Computed values

MoPtS₂Te₂ in P3m1 by r2SCAN+rVV10 => energy of formation -0.45 eV per atom
NaRuO3 in P21/m by GGA-PBEsol => energy of formation -1.22 eV per atom
K₅H₄I in Immm by PBEsol+D3 => energy of formation -0.60 eV per atom
TiP-type hafnium monophosphide by GGA-PBEsol => energy of formation -1.37 eV per atom
YSeH in P6₃/mmc by optPBE-vdW => energy of formation -1.49 eV per atom
HfPtAu₂ in P4/mmm by BEEF-vdW => energy of formation -0.36 eV per atom
HgZn₃S₃Se in R3m by r2SCAN+D3(BJ) => energy of formation -0.77 eV per atom
ScAlO3 in Pm-3m by RPA@r2SCAN => energy of formation -3.16 eV per atom
SnPtO₄ in P2/m by GGA-PBEsol => energy of formation -1.16 eV per atom
MgCdSeTe in Cc by AM05+SOC (remark: doubtful: it includes the strain energy of another functional's geometry) => energy of formation -0.73 eV per atom
CoIr5Ni3 in P31m by PET-OMat-S (machine-learned potential) => energy of formation 0.03 eV per atom
CdSn₃O₄ in Amm2 by r2SCAN+D3(BJ) => energy of formation -1.30 eV per atom
AlSbF₆ in C2/m by GGA-PBEsol => energy of formation -2.87 eV per atom
WNiPt₃ in Cm by GGA-PBEsol => energy of formation -0.28 eV per atom
Cu₂CdIn₂Se₅ in Cm by GGA-PBEsol => energy of formation -0.43 eV per atom
Zr₂In₂N in R3̄m by r2SCAN+SOC => energy of formation -0.97 eV per atom
LuAlCl₆ in C2 by r2SCAN+D3(BJ) => energy of formation -2.21 eV per atom
ordered GaP₀.₈As₀.₂ in Imm2 by LDA => energy of formation -0.40 eV per atom
Sc₄BiSb₃ in Cmmm by mBEEF => energy of formation -0.96 eV per atom
CaY2InS in P4/mmm by SevenNet-0 (machine-learned potential) => energy of formation -0.94 eV per atom
BaLuPd₂P₂ in P3̄m1 by HSE06 => energy of formation -1.27 eV per atom
MoWO6 in Cmm2 by r²SCAN => energy of formation -2.18 eV per atom
Ir₄PtAl₅ in P4/mmm by HSE06 (remark: doubtful: it includes the strain energy of another functional's geometry) => energy of formation -1.15 eV per atom
TmBi₂Se₄Br in P4/mmm by r²SCAN => energy of formation -0.82 eV per atom
LaCuGa₂Al in Imm2 by SevenNet-l3i5 (machine-learned potential) => energy of formation -0.56 eV per atom
Lu3Zn2Ga in P4/mmm by HSE06 => energy of formation -0.45 eV per atom
BaIrSiO6 in P312 by LDA (remark: doubtful) => energy of formation -2.28 eV per atom
Ba₂La₂O₂Se₃ in C2/m by HSE06 => energy of formation -2.68 eV per atom
CaCu₂C₂ in Fddd by MACE-MPA-0 (machine-learned potential) => energy of formation 0.64 eV per atom
Li₃H₃ICl₂Br₃ in Cm by rSCAN (remark: doubtful: it includes the strain energy of another functional's geometry) => energy of formation -1.11 eV per atom
ScPt₂Zn in I4/mmm by HSE06 => energy of formation -1.15 eV per atom
InRhTe2 in R-3m by AM05 => energy of formation -0.12 eV per atom